First-principles data

Task: estimate the LDA result for Nb2MoRu (space group Fm-3m, no. 225) (remark: doubtful).
Answer: mean Fermi velocity ⟨vF⟩ 3.554 10⁵ m/s

Task: estimate the PBEsol result for L10 FeAu (remark: doubtful).
Answer: mean Fermi velocity ⟨vF⟩ 3.269 10⁵ m/s

Q: What does PBEsol give for Sr3Tl (space group P4/mmm)?
A: The mean Fermi velocity ⟨vF⟩ is 3.116 10⁵ m/s, the GH is 11.94 GPa, the Hill-averaged Young's modulus is 29.36 GPa, the stiffness matrix element C11 is 37.42 GPa, the stiffness matrix element C12 is 6.87 GPa and the stiffness matrix element C13 is 12.72 GPa.

Q: What does MS2 give for RhCo3 (space group P-6m2, no. 187)?
A: The mean Fermi velocity ⟨vF⟩ is 3.183 10⁵ m/s, the spin polarization near the Fermi level is -25.47 % and the maximum spin magnetic moment on a single atom is 1.912 Bohr magnetons.

Q: What does vdW-DF2 give for ZnNiN (space group P4/mmm, no. 123)?
A: The mean Fermi velocity ⟨vF⟩ is 2.556 10⁵ m/s, the GH is 29.34 GPa, the Hill-averaged Young's modulus is 81.32 GPa, the stiffness matrix element C11 is 141.2 GPa, the stiffness matrix element C12 is 64.42 GPa and the stiffness matrix element C13 is 93.57 GPa.

Task: estimate the OFR2 result for L12 Ni3Sn.
Answer: mean Fermi velocity ⟨vF⟩ 1.477 10⁵ m/s

Q: What does WC give for AuPTe (space group Cm, no. 8) (+2.4% uniaxial strain along [010], other dimensions held) (remark: doubtful)?
A: The mean Fermi velocity ⟨vF⟩ is 6.557 10⁵ m/s.

Task: estimate the WC result for LiCu3 (space group Pm-3m, no. 221) (on the lattice of AuCu3) (remark: doubtful).
Answer: mean Fermi velocity ⟨vF⟩ 8.007 10⁵ m/s

Task: estimate the r2SCAN+D3(BJ) result for 3R-niobium disulphide (space group R3m, no. 160) (+2% uniaxial strain along [11-20]).
Answer: mean Fermi velocity ⟨vF⟩ 2.177 10⁵ m/s, energy difference ΔE with respect to the unstrained lattice 3.582 meV/atom and uniaxial stress σ (positive in tension) 2.968 GPa

Task: estimate the LDA result for Cu3Au-type TiPt3.
Answer: mean Fermi velocity ⟨vF⟩ 2.337 10⁵ m/s

Q: What does PBEsol give for CuSi (space group P6_3/mmc, no. 194)?
A: The mean Fermi velocity ⟨vF⟩ is 7.976 10⁵ m/s and the ΔE relative to Immm is 379.9 meV/atom.

Q: What does r2SCAN give for TiIr (space group Pm-3m, no. 221) (remark: doubtful)?
A: The mean Fermi velocity ⟨vF⟩ is 2.928 10⁵ m/s.

Task: estimate the WC result for Hf2Sn (space group I4/mmm) (+3% biaxial strain in the (001) plane).
Answer: mean Fermi velocity ⟨vF⟩ 3.241 10⁵ m/s

Q: What does r2SCAN give for NiAs-type scandium monotelluride (+1.5% shear strain between [1-100] and [11-20]) (remark: doubtful)?
A: The mean Fermi velocity ⟨vF⟩ is 2.984 10⁵ m/s.

Task: estimate the HSE06 result for NbZrInAl (space group P4mm, no. 99) (remark: doubtful).
Answer: mean Fermi velocity ⟨vF⟩ 5.199 10⁵ m/s

Task: estimate the MS1 result for Si2BGe (space group C2/m, no. 12).
Answer: mean Fermi velocity ⟨vF⟩ 8.849 10⁵ m/s

Task: estimate the PBEsol result for V2MoFe (space group Fm-3m, no. 225) (remark: doubtful).
Answer: mean Fermi velocity ⟨vF⟩ 2.501 10⁵ m/s

Q: What does PBEsol give for elemental bismuth (Bi) (space group Pnma, no. 62) (at 2 GPa)?
A: The mean Fermi velocity ⟨vF⟩ is 6.436 10⁵ m/s.

Task: estimate the v2-sregTM result for HfPd (space group P4/nmm, no. 129) (+1.5% biaxial strain in the (110) plane) (remark: doubtful).
Answer: mean Fermi velocity ⟨vF⟩ 2.451 10⁵ m/s

Task: estimate the MS1 result for MgPd2Ag (space group Fm-3m, no. 225) (remark: doubtful).
Answer: mean Fermi velocity ⟨vF⟩ 10.09 10⁵ m/s

Q: What does r2SCAN+SOC give for AuBi (space group P6_3/mmc, no. 194) (remark: doubtful)?
A: The mean Fermi velocity ⟨vF⟩ is 6.932 10⁵ m/s.

Task: estimate the SCAN result for TiMoN2 (space group P-3m1, no. 164) (remark: doubtful).
Answer: mean Fermi velocity ⟨vF⟩ 3.465 10⁵ m/s

Task: estimate the rMS-RPBEl result for AgPd2Zn (space group Fm-3m, no. 225) (remark: doubtful).
Answer: mean Fermi velocity ⟨vF⟩ 9.261 10⁵ m/s

Task: estimate the PBEsol result for HfNb2Cu (space group P4/mmm, no. 123) (remark: doubtful).
Answer: mean Fermi velocity ⟨vF⟩ 2.774 10⁵ m/s